compound, space group, case, method, remark, result
monoclinic ZrO2, P21/c, "Si on Zr's site next to Ta on Zr's site, charge -1, atom: O with 1 Ta at 2.05 Å and 2 Zr at 2.13 to 2.20 Å, 2.0 Å from the defect", HSE06 ΔSCF on r²SCAN geometries, such values missed their lab check, O 1s core-level shift relative to the same site in the perfect crystal -0.72 eV; O 1s BE shift referenced to the mean over O sites in the pristine host -0.47 eV
α-aluminum oxide, -, "defect pair of a calcium-on-aluminum substitution and a zirconium-on-aluminum substitution, charge +1, spin 1/2, about C1 symmetry, nucleus: Zr with 6 O at 2.01 to 2.09 Å, part of the defect, 5.37 Å from the atom with the most spin", r²SCAN on HSE06 geometries, -, e²qQ/h (⁹¹Zr) -27.8 MHz; Voronoi spin population of the atom 0.000 electrons
SiH2Cl on Co/Si-terminated CoSi(100) with 0.6 iPr-dad nm⁻² preadsorbed, -, "1.56 nm² cell, iPr-dad: 1,4-diisopropyl-1,4-diazabutadiene", r²SCAN+rVV10//rev-vdW-DF2, the same calculation in rev-vdW-DF2 missed its lab check on clean surfaces; the slab's lower magnetic state isn't used, E_f [SiH4(g)/HCl(g)/H2(g) reference] -2.73 eV
non-crystalline In–Ga–Zn oxide with [In]:[Ga]:[Zn] = 3:2:1, -, "O atom (bonded to 1 In and 2 Ga; to 2 In and 1 Ga without the defect; 2.46 Å from the defect) at an O vacancy holding two H (charge 0; as two H on metals; the missing O was bonded to 2 In and 2 Ga; nearest metals Ga at 1.6 Å, Ga at 1.9 Å, In at 2.9 Å, In at 3.4 Å and In at 3.5 Å)", r2SCAN, such values missed their lab check; a learned potential made the glass; includes a lasting rearrangement of the glass, ¹⁷O quadrupole coupling constant (C_Q) 4.75 MHz; EFG asymmetry parameter η 0.45
"thermal ALD of W on W(110) from WH2Cp2, then O2, then H2", -, "doses: 10 Pa for 2 s then 100 Pa for 10 s then 100 Pa for 10 s, with 5 s purges", a mean-field microkinetic model on r²SCAN+rVV10//rev-vdW-DF2 (worse than guessing on published processes), "this model missed its lab check; the precursor already loosens a ligand as it lands; the model has no sink for the precursor's carbon, so any that stays limits growth; saturation is unsure, as dense layers rebuild the surface; self-limited growth", net W deposition per ALD cycle at 400 °C 1.6 atoms/nm²
Ni(iPr-amd)2 adsorbed on Ni/Si-terminated NiSi(111) precovered with 3.9 CH3 per nm², -, "1.54 nm² cell, iPr-amd: N,N'-diisopropylacetamidinate", rev-vdW-DF2, this method missed its lab check on clean surfaces; an adsorbed state may be short-lived; it binds differently on the clean surface, "E_ads − E_ads(clean surface), positive if weaker 2.48 eV"
HfO2, Pca21, "Sr on Hf's site next to interstitial H, charge -3, C1 symmetry, local vibrational mode: the 3rd highest of 3", PBEsol at r²SCAN's lattice, -, harmonic vibrational wavenumber 1083 cm-1
hafnium disulphide, P-3m1, "1T, (0001)[1-100] shear deformation, relaxed-stress conditions for all other components", rev-vdW-DF2, "the indices depend on the axes' setting, which may be turned 180° about c from the usual one", shear force per unit deformed area at 1.4% shear strain 0.14 GPa; shear force per unit deformed area at 3.5% shear strain 0.30 GPa; shear force per unit deformed area at 7% shear strain 0.46 GPa; shear force per unit deformed area at 8.8% shear strain 0.48 GPa; shear force per unit deformed area at 10.5% shear strain 0.48 GPa; shear force per unit deformed area at 14% shear strain 0.39 GPa
non-crystalline In–Ga–Zn oxide with [In]:[Ga]:[Zn] = 1:1:2, -, "Ga atom (bonded to 4 O; 3.24 Å from the defect) at interstitial H (charge -1; as a hydroxyl; nearest metals Zn at 2.4 Å, Zn at 2.4 Å, Zn at 2.5 Å, Zn at 2.8 Å and In at 2.9 Å)", r2SCAN, "such values missed their lab check; a learned potential made the glass; it may ionize in a larger cell; metals trap two of the electrons, and in HSE06 such forms are almost never as stable as charge +1; includes a lasting rearrangement of the glass", ⁷¹Ga C_Q 9.3 MHz; EFG asymmetry parameter η 0.66
tetragonal STO, I4/mcm, "copper-on-titanium substitution, net spin moment: 1 μB for charge +2, 0 μB for charge +1", HSE06, "a lower electronic state was found; depends on the cell's size; may include a distortion of the host itself; from an extrapolated curve; such barriers missed their lab check, and real ones can be far lower", "classical barrier to electron trapping by the defect in charge state +2, from configuration-coordinate curves 0.27 eV; Marcus barrier height for electron trapping at the defect with charge +2 0.47 eV; Marcus hole-capture barrier, q = +1 0.15 eV"
a-InGaZnO4 (cooling rate 3 K/ps), -, "O atom (bonded to 3 In and 1 Zn; 2.66 Å from the defect) at an O vacancy with one H 4.4 Å away (charge +1; as H on metal; the missing O was bonded to 2 Ga and 1 Zn; the metals nearest to the vacant site are Ga at 1.8 Å, Ga at 2.0 Å, Zn at 2.7 Å, Zn at 2.9 Å and Zn at 3.2 Å)", r2SCAN, "not checked against measurements; a learned potential made the glass; without the cell's charged background, about 0.2 eV higher per unit of positive charge; with the core hole its sign may differ", initial-state ΔBE(O 1s) vs. the O mean in the defect-free film -0.12 eV; initial-state oxygen 1s core-electron binding energy minus that of the same atom without the defect -0.25 eV
Mo(110) surface with a 1/2 ML (2×1) oxygen overlayer in threefold sites, -, "N atom (bonded to 2 C and Hf; one of 2 alike) of intact adsorbed Hf(NEtMe)4, adsorption density 0.55 nm⁻²", RPBE ΔSCF on r²SCAN+rVV10 geometries, "its lab check passed, but had no case like this; at best metastable, as a reacted form is lower", "E_B(N 1s) (E_F = 0, calibrated to one experimental line) 397.36 eV"